First-principles data

compound, symmetry, method, reflectance (450 nm) [%], reflectance (550 nm) [%], reflectance (633 nm) [%], reflectance (650 nm) [%]
monoclinic TiZrC, "C2/m, no. 12", r2SCAN, 37, 42, 46, 48
FeCoP, P4/nmm, r2SCAN, 58, 59, 56, 56
orthorhombic Mo8VTa3, "Immm, no. 71", r2SCAN, 58, 56, 57, 58
ZrNbAl6, P4/mmm, r2SCAN, 53, 51, 49, 50